Calculated properties

We ran r²SCAN on a Zn atom (bonded to 4 O at 1.88 to 2.18 Å) in low-density amorphous InGaZnO4 (4.75 g/cm³) (defect-free, melt-quenched sample 8) (remark: such values missed their lab check; a learned potential made the glass) and found that its C_Q(⁶⁷Zn) is 43.7 MHz and its asymmetry ηQ of the quadrupole coupling tensor is 0.51.